## tetragonal KCu4S3 [P4/mmm, #123], geometry optimized at the r²SCAN level
HSE06 + Boltzmann transport with a constant mean free path results
remark: not checked against measurements
transverse orbital magnetoresistance Δρ/ρ at Bλ = 100 T nm (averaged over three axes): 0.55 %
transverse orbital magnetoresistance Δρ/ρ at Bλ = 1000 T nm (averaged over three axes): 22 %
longitudinal orbital MR ratio [ρ(B) − ρ(0)]/ρ(0) at Bℓ = 100 T nm, three-axis mean: 0.12 %
longitudinal orbital MR ratio [ρ(B) − ρ(0)]/ρ(0) at Bℓ = 1000 T nm, three-axis mean: 1.6 %

## tetragonal pentatantalum trisilicide, geometry optimized at the r²SCAN level
LAK + Boltzmann transport with a constant mean free path results
remark: not checked against measurements
transverse orbital magnetoresistance Δρ/ρ at Bλ = 100 T nm (averaged over three axes): 3.7 %
transverse orbital magnetoresistance Δρ/ρ at Bλ = 1000 T nm (averaged over three axes): 65 %
longitudinal orbital MR ratio [ρ(B) − ρ(0)]/ρ(0) at Bℓ = 100 T nm, three-axis mean: 2.0 %
longitudinal orbital MR ratio [ρ(B) − ρ(0)]/ρ(0) at Bℓ = 1000 T nm, three-axis mean: 28 %

## YNi2Si2 [I4/mmm], r2SCAN structure
HSE06 + Boltzmann transport with a constant mean free path results
remark: not checked against measurements
transverse orbital magnetoresistance Δρ/ρ at Bλ = 100 T nm (averaged over three axes): 0.88 %
transverse orbital magnetoresistance Δρ/ρ at Bλ = 1000 T nm (averaged over three axes): 21 %
longitudinal orbital MR ratio [ρ(B) − ρ(0)]/ρ(0) at Bℓ = 100 T nm, three-axis mean: 0.45 %
longitudinal orbital MR ratio [ρ(B) − ρ(0)]/ρ(0) at Bℓ = 1000 T nm, three-axis mean: 11 %

## Heusler Au2ZrIn [Fm-3m, #225], geometry optimized at the r²SCAN level
r²SCAN + Boltzmann transport with a constant mean free path results
remark: not checked against measurements
transverse orbital magnetoresistance Δρ/ρ at Bλ = 100 T nm (averaged over three axes): 0.37 %
transverse orbital magnetoresistance Δρ/ρ at Bλ = 1000 T nm (averaged over three axes): 8.1 %
longitudinal orbital MR ratio [ρ(B) − ρ(0)]/ρ(0) at Bℓ = 100 T nm, three-axis mean: 0.35 %
longitudinal orbital MR ratio [ρ(B) − ρ(0)]/ρ(0) at Bℓ = 1000 T nm, three-axis mean: 7.2 %

## orthorhombic LiIrB [Fddd, #70], r2SCAN-relaxed structure, a < b < c
r²SCAN + Boltzmann transport with a constant mean free path results
remark: not checked against measurements
transverse orbital magnetoresistance Δρ/ρ at Bλ = 100 T nm (averaged over three axes): 1.4 %
transverse orbital magnetoresistance Δρ/ρ at Bλ = 1000 T nm (averaged over three axes): 55 %
longitudinal orbital MR ratio [ρ(B) − ρ(0)]/ρ(0) at Bℓ = 100 T nm, three-axis mean: 0.45 %
longitudinal orbital MR ratio [ρ(B) − ρ(0)]/ρ(0) at Bℓ = 1000 T nm, three-axis mean: 8.0 %

## monoclinic YCBr [C2/m, #12], relaxed using the r2SCAN functional, b the shortest axis and c the longest
HSE06 + Boltzmann transport with a constant mean free path results
remark: not checked against measurements; without dispersion, so weakly bound layers or chains may lie too far apart
transverse orbital magnetoresistance Δρ/ρ at Bλ = 100 T nm (averaged over three axes): 0.77 %
transverse orbital magnetoresistance Δρ/ρ at Bλ = 1000 T nm (averaged over three axes): 40 %
longitudinal orbital MR ratio [ρ(B) − ρ(0)]/ρ(0) at Bℓ = 100 T nm, three-axis mean: 0.48 %
longitudinal orbital MR ratio [ρ(B) − ρ(0)]/ρ(0) at Bℓ = 1000 T nm, three-axis mean: 18 %

## tetragonal CaBe2Ge2 [P4/nmm, #129], geometry optimized at the r²SCAN level
LAK + Boltzmann transport with a constant mean free path results
remark: not checked against measurements
transverse orbital magnetoresistance Δρ/ρ at Bλ = 100 T nm (averaged over three axes): 1.9 %
transverse orbital magnetoresistance Δρ/ρ at Bλ = 1000 T nm (averaged over three axes): 77 %
longitudinal orbital MR ratio [ρ(B) − ρ(0)]/ρ(0) at Bℓ = 100 T nm, three-axis mean: 0.73 %
longitudinal orbital MR ratio [ρ(B) − ρ(0)]/ρ(0) at Bℓ = 1000 T nm, three-axis mean: 10 %

## Hf9Ni11 [I4/m], r2SCAN structure
LAK + Boltzmann transport with a constant mean free path results
remark: not checked against measurements
transverse orbital magnetoresistance Δρ/ρ at Bλ = 100 T nm (averaged over three axes): 4.3 %
transverse orbital magnetoresistance Δρ/ρ at Bλ = 1000 T nm (averaged over three axes): 110 %
longitudinal orbital MR ratio [ρ(B) − ρ(0)]/ρ(0) at Bℓ = 100 T nm, three-axis mean: 2.1 %
longitudinal orbital MR ratio [ρ(B) − ρ(0)]/ρ(0) at Bℓ = 1000 T nm, three-axis mean: 33 %

## tetragonal LaNi2Si2 [I4/mmm, #139], geometry optimized at the r²SCAN level
HSE06 + Boltzmann transport with a constant mean free path results
remark: not checked against measurements
transverse orbital magnetoresistance Δρ/ρ at Bλ = 100 T nm (averaged over three axes): 0.95 %
transverse orbital magnetoresistance Δρ/ρ at Bλ = 1000 T nm (averaged over three axes): 18 %
longitudinal orbital MR ratio [ρ(B) − ρ(0)]/ρ(0) at Bℓ = 100 T nm, three-axis mean: 0.37 %
longitudinal orbital MR ratio [ρ(B) − ρ(0)]/ρ(0) at Bℓ = 1000 T nm, three-axis mean: 7.0 %

## hexagonal Sc2Ru12P7 [P-6, #174], geometry optimized at the r²SCAN level
PBEsol + Boltzmann transport with a constant mean free path results
remark: not checked against measurements
transverse orbital magnetoresistance Δρ/ρ at Bλ = 100 T nm (averaged over three axes): 2.3 %
transverse orbital magnetoresistance Δρ/ρ at Bλ = 1000 T nm (averaged over three axes): 70 %
longitudinal orbital MR ratio [ρ(B) − ρ(0)]/ρ(0) at Bℓ = 100 T nm, three-axis mean: 1.3 %
longitudinal orbital MR ratio [ρ(B) − ρ(0)]/ρ(0) at Bℓ = 1000 T nm, three-axis mean: 29 %

## hexagonal BaPt [P63/mmc, #194], geometry optimized at the r²SCAN level
r²SCAN+SOC + Boltzmann transport with a constant mean free path results
remark: not checked against measurements
transverse orbital magnetoresistance Δρ/ρ at Bλ = 100 T nm (averaged over three axes): 2.6 %
transverse orbital magnetoresistance Δρ/ρ at Bλ = 1000 T nm (averaged over three axes): 79 %
longitudinal orbital MR ratio [ρ(B) − ρ(0)]/ρ(0) at Bℓ = 100 T nm, three-axis mean: 0.86 %
longitudinal orbital MR ratio [ρ(B) − ρ(0)]/ρ(0) at Bℓ = 1000 T nm, three-axis mean: 20 %

## CrB-type NbB [Cmcm], r2SCAN structure, axes c < a < b
r²SCAN+SOC + Boltzmann transport with a constant mean free path results
remark: not checked against measurements
transverse orbital magnetoresistance Δρ/ρ at Bλ = 100 T nm (averaged over three axes): 1.3 %
transverse orbital magnetoresistance Δρ/ρ at Bλ = 1000 T nm (averaged over three axes): 49 %
longitudinal orbital MR ratio [ρ(B) − ρ(0)]/ρ(0) at Bℓ = 100 T nm, three-axis mean: 0.80 %
longitudinal orbital MR ratio [ρ(B) − ρ(0)]/ρ(0) at Bℓ = 1000 T nm, three-axis mean: 27 %

## orthorhombic Ca3Pd [Pnma, #62], DFT-r2SCAN optimised structure, c_0 < a_0 < b_0
HSE06 + Boltzmann transport with a constant mean free path results
remark: not checked against measurements
transverse orbital magnetoresistance Δρ/ρ at Bλ = 100 T nm (averaged over three axes): 6.4 %
transverse orbital magnetoresistance Δρ/ρ at Bλ = 1000 T nm (averaged over three axes): 130 %
longitudinal orbital MR ratio [ρ(B) − ρ(0)]/ρ(0) at Bℓ = 100 T nm, three-axis mean: 3.4 %
longitudinal orbital MR ratio [ρ(B) − ρ(0)]/ρ(0) at Bℓ = 1000 T nm, three-axis mean: 49 %

## orthorhombic Y3Pt2Ga9 [Immm, #71], r2SCAN-relaxed structure, a < b < c
HSE06 + Boltzmann transport with a constant mean free path results
remark: not checked against measurements
transverse orbital magnetoresistance Δρ/ρ at Bλ = 100 T nm (averaged over three axes): 2.0 %
transverse orbital magnetoresistance Δρ/ρ at Bλ = 1000 T nm (averaged over three axes): 49 %
longitudinal orbital MR ratio [ρ(B) − ρ(0)]/ρ(0) at Bℓ = 100 T nm, three-axis mean: 0.89 %
longitudinal orbital MR ratio [ρ(B) − ρ(0)]/ρ(0) at Bℓ = 1000 T nm, three-axis mean: 17 %

## hexagonal niobium disilicide, geometry optimized at the r²SCAN level
PBEsol + Boltzmann transport with a constant mean free path results
remark: not checked against measurements
transverse orbital magnetoresistance Δρ/ρ at Bλ = 100 T nm (averaged over three axes): 0.63 %
transverse orbital magnetoresistance Δρ/ρ at Bλ = 1000 T nm (averaged over three axes): 27 %
longitudinal orbital MR ratio [ρ(B) − ρ(0)]/ρ(0) at Bℓ = 100 T nm, three-axis mean: 0.49 %
longitudinal orbital MR ratio [ρ(B) − ρ(0)]/ρ(0) at Bℓ = 1000 T nm, three-axis mean: 21 %

## nisbite (nickel diantimonide), DFT-r2SCAN optimised structure, c_0 < a_0 < b_0
r²SCAN + Boltzmann transport with a constant mean free path results
remark: not checked against measurements
transverse orbital magnetoresistance Δρ/ρ at Bλ = 100 T nm (averaged over three axes): 1.3 %
transverse orbital magnetoresistance Δρ/ρ at Bλ = 1000 T nm (averaged over three axes): 41 %
longitudinal orbital MR ratio [ρ(B) − ρ(0)]/ρ(0) at Bℓ = 100 T nm, three-axis mean: 0.61 %
longitudinal orbital MR ratio [ρ(B) − ρ(0)]/ρ(0) at Bℓ = 1000 T nm, three-axis mean: 15 %

## Mg3Ni2Ga [Fd-3m], r2SCAN structure
r²SCAN+SOC + Boltzmann transport with a constant mean free path results
remark: not checked against measurements
transverse orbital magnetoresistance Δρ/ρ at Bλ = 100 T nm (averaged over three axes): 6.6 %
transverse orbital magnetoresistance Δρ/ρ at Bλ = 1000 T nm (averaged over three axes): 96 %
longitudinal orbital MR ratio [ρ(B) − ρ(0)]/ρ(0) at Bℓ = 100 T nm, three-axis mean: 4.0 %
longitudinal orbital MR ratio [ρ(B) − ρ(0)]/ρ(0) at Bℓ = 1000 T nm, three-axis mean: 40 %

## Heusler LuCu2In, geometry optimized at the r²SCAN level
r²SCAN+SOC + Boltzmann transport with a constant mean free path results
remark: not checked against measurements
transverse orbital magnetoresistance Δρ/ρ at Bλ = 100 T nm (averaged over three axes): 1.3 %
transverse orbital magnetoresistance Δρ/ρ at Bλ = 1000 T nm (averaged over three axes): 47 %
longitudinal orbital MR ratio [ρ(B) − ρ(0)]/ρ(0) at Bℓ = 100 T nm, three-axis mean: 0.79 %
longitudinal orbital MR ratio [ρ(B) − ρ(0)]/ρ(0) at Bℓ = 1000 T nm, three-axis mean: 14 %

## Sc2Pt3Si2 [Pbam], r2SCAN structure, axes c < a < b
LAK + Boltzmann transport with a constant mean free path results
remark: not checked against measurements
transverse orbital magnetoresistance Δρ/ρ at Bλ = 100 T nm (averaged over three axes): 1.2 %
transverse orbital magnetoresistance Δρ/ρ at Bλ = 1000 T nm (averaged over three axes): 43 %
longitudinal orbital MR ratio [ρ(B) − ρ(0)]/ρ(0) at Bℓ = 100 T nm, three-axis mean: 0.23 %
longitudinal orbital MR ratio [ρ(B) − ρ(0)]/ρ(0) at Bℓ = 1000 T nm, three-axis mean: 7.8 %

## cubic Nb3Al2N [P4132, #213], geometry optimized at the r²SCAN level
HSE06 + Boltzmann transport with a constant mean free path results
remark: not checked against measurements
transverse orbital magnetoresistance Δρ/ρ at Bλ = 100 T nm (averaged over three axes): 6.8 %
transverse orbital magnetoresistance Δρ/ρ at Bλ = 1000 T nm (averaged over three axes): 160 %
longitudinal orbital MR ratio [ρ(B) − ρ(0)]/ρ(0) at Bℓ = 100 T nm, three-axis mean: 3.1 %
longitudinal orbital MR ratio [ρ(B) − ρ(0)]/ρ(0) at Bℓ = 1000 T nm, three-axis mean: 38 %

## Pd5Bi2 [C2/m], r2SCAN structure, axes b < c < a
LAK + Boltzmann transport with a constant mean free path results
remark: not checked against measurements
transverse orbital magnetoresistance Δρ/ρ at Bλ = 100 T nm (averaged over three axes): 3.8 %
transverse orbital magnetoresistance Δρ/ρ at Bλ = 1000 T nm (averaged over three axes): 75 %
longitudinal orbital MR ratio [ρ(B) − ρ(0)]/ρ(0) at Bℓ = 100 T nm, three-axis mean: 2.2 %
longitudinal orbital MR ratio [ρ(B) − ρ(0)]/ρ(0) at Bℓ = 1000 T nm, three-axis mean: 33 %

## hexagonal LaMgGa [P-62m, #189], geometry optimized at the r²SCAN level
PBEsol + Boltzmann transport with a constant mean free path results
remark: not checked against measurements
transverse orbital magnetoresistance Δρ/ρ at Bλ = 100 T nm (averaged over three axes): 2.9 %
transverse orbital magnetoresistance Δρ/ρ at Bλ = 1000 T nm (averaged over three axes): 96 %
longitudinal orbital MR ratio [ρ(B) − ρ(0)]/ρ(0) at Bℓ = 100 T nm, three-axis mean: 0.83 %
longitudinal orbital MR ratio [ρ(B) − ρ(0)]/ρ(0) at Bℓ = 1000 T nm, three-axis mean: 13 %

## monoclinic RbTe6 [C2/c, #15], relaxed using the r2SCAN functional, b the shortest axis and c the longest
r²SCAN+SOC + Boltzmann transport with a constant mean free path results
remark: not checked against measurements; without dispersion, so weakly bound layers or chains may lie too far apart
transverse orbital magnetoresistance Δρ/ρ at Bλ = 100 T nm (averaged over three axes): 2.6 %
transverse orbital magnetoresistance Δρ/ρ at Bλ = 1000 T nm (averaged over three axes): 150 %
longitudinal orbital MR ratio [ρ(B) − ρ(0)]/ρ(0) at Bℓ = 100 T nm, three-axis mean: 1.4 %
longitudinal orbital MR ratio [ρ(B) − ρ(0)]/ρ(0) at Bℓ = 1000 T nm, three-axis mean: 62 %

## hexagonal LuPtSn [P-62m, #189], geometry optimized at the r²SCAN level
PBEsol + Boltzmann transport with a constant mean free path results
remark: not checked against measurements
transverse orbital magnetoresistance Δρ/ρ at Bλ = 100 T nm (averaged over three axes): 0.41 %
transverse orbital magnetoresistance Δρ/ρ at Bλ = 1000 T nm (averaged over three axes): 16 %
longitudinal orbital MR ratio [ρ(B) − ρ(0)]/ρ(0) at Bℓ = 100 T nm, three-axis mean: 0.15 %
longitudinal orbital MR ratio [ρ(B) − ρ(0)]/ρ(0) at Bℓ = 1000 T nm, three-axis mean: 4.9 %

## tetragonal MgPt5P [P4/mmm, #123], geometry optimized at the r²SCAN level
r²SCAN + Boltzmann transport with a constant mean free path results
remark: not checked against measurements
transverse orbital magnetoresistance Δρ/ρ at Bλ = 100 T nm (averaged over three axes): 1.3 %
transverse orbital magnetoresistance Δρ/ρ at Bλ = 1000 T nm (averaged over three axes): 29 %
longitudinal orbital MR ratio [ρ(B) − ρ(0)]/ρ(0) at Bℓ = 100 T nm, three-axis mean: 0.36 %
longitudinal orbital MR ratio [ρ(B) − ρ(0)]/ρ(0) at Bℓ = 1000 T nm, three-axis mean: 12 %

## B2 HfOs, geometry optimized at the r²SCAN level
r²SCAN+SOC + Boltzmann transport with a constant mean free path results
remark: not checked against measurements
transverse orbital magnetoresistance Δρ/ρ at Bλ = 100 T nm (averaged over three axes): 1.3 %
transverse orbital magnetoresistance Δρ/ρ at Bλ = 1000 T nm (averaged over three axes): 63 %
longitudinal orbital MR ratio [ρ(B) − ρ(0)]/ρ(0) at Bℓ = 100 T nm, three-axis mean: 0.077 %
longitudinal orbital MR ratio [ρ(B) − ρ(0)]/ρ(0) at Bℓ = 1000 T nm, three-axis mean: 1.3 %

## B20 AuBe, geometry optimized at the r²SCAN level
PBEsol + Boltzmann transport with a constant mean free path results
remark: not checked against measurements
transverse orbital magnetoresistance Δρ/ρ at Bλ = 100 T nm (averaged over three axes): 1.9 %
transverse orbital magnetoresistance Δρ/ρ at Bλ = 1000 T nm (averaged over three axes): 62 %
longitudinal orbital MR ratio [ρ(B) − ρ(0)]/ρ(0) at Bℓ = 100 T nm, three-axis mean: 0.89 %
longitudinal orbital MR ratio [ρ(B) − ρ(0)]/ρ(0) at Bℓ = 1000 T nm, three-axis mean: 23 %

## RhBe [Pm-3m], r2SCAN structure
HSE06 + Boltzmann transport with a constant mean free path results
remark: not checked against measurements
transverse orbital magnetoresistance Δρ/ρ at Bλ = 100 T nm (averaged over three axes): 0.17 %
transverse orbital magnetoresistance Δρ/ρ at Bλ = 1000 T nm (averaged over three axes): 8.0 %
longitudinal orbital MR ratio [ρ(B) − ρ(0)]/ρ(0) at Bℓ = 100 T nm, three-axis mean: 0.058 %
longitudinal orbital MR ratio [ρ(B) − ρ(0)]/ρ(0) at Bℓ = 1000 T nm, three-axis mean: 1.9 %

## Hg [R-3m], r2SCAN structure
r²SCAN + Boltzmann transport with a constant mean free path results
remark: not checked against measurements; the lattice has imaginary phonons at 295 K in one or more functionals
transverse orbital magnetoresistance Δρ/ρ at Bλ = 100 T nm (averaged over three axes): 0.42 %
transverse orbital magnetoresistance Δρ/ρ at Bλ = 1000 T nm (averaged over three axes): 21 %
longitudinal orbital MR ratio [ρ(B) − ρ(0)]/ρ(0) at Bℓ = 100 T nm, three-axis mean: 0.33 %
longitudinal orbital MR ratio [ρ(B) − ρ(0)]/ρ(0) at Bℓ = 1000 T nm, three-axis mean: 16 %

## famatinite-type Cu3AsSe4, geometry optimized at the r²SCAN level
r²SCAN + Boltzmann transport with a constant mean free path results
remark: not checked against measurements
transverse orbital magnetoresistance Δρ/ρ at Bλ = 100 T nm (averaged over three axes): 2.2 %
transverse orbital magnetoresistance Δρ/ρ at Bλ = 1000 T nm (averaged over three axes): 73 %
longitudinal orbital MR ratio [ρ(B) − ρ(0)]/ρ(0) at Bℓ = 100 T nm, three-axis mean: 1.9 %
longitudinal orbital MR ratio [ρ(B) − ρ(0)]/ρ(0) at Bℓ = 1000 T nm, three-axis mean: 31 %

## hexagonal Hf5GaSn3 [P63/mcm, #193], geometry optimized at the r²SCAN level
HSE06 + Boltzmann transport with a constant mean free path results
remark: not checked against measurements
transverse orbital magnetoresistance Δρ/ρ at Bλ = 100 T nm (averaged over three axes): 3.9 %
transverse orbital magnetoresistance Δρ/ρ at Bλ = 1000 T nm (averaged over three axes): 73 %
longitudinal orbital MR ratio [ρ(B) − ρ(0)]/ρ(0) at Bℓ = 100 T nm, three-axis mean: 1.4 %
longitudinal orbital MR ratio [ρ(B) − ρ(0)]/ρ(0) at Bℓ = 1000 T nm, three-axis mean: 20 %

## orthorhombic YPd [Cmcm, #63], geometry optimized at the r²SCAN level, axis convention a < c < b
PBEsol + Boltzmann transport with a constant mean free path results
remark: not checked against measurements
transverse orbital magnetoresistance Δρ/ρ at Bλ = 100 T nm (averaged over three axes): 0.63 %
transverse orbital magnetoresistance Δρ/ρ at Bλ = 1000 T nm (averaged over three axes): 23 %
longitudinal orbital MR ratio [ρ(B) − ρ(0)]/ρ(0) at Bℓ = 100 T nm, three-axis mean: 0.32 %
longitudinal orbital MR ratio [ρ(B) − ρ(0)]/ρ(0) at Bℓ = 1000 T nm, three-axis mean: 13 %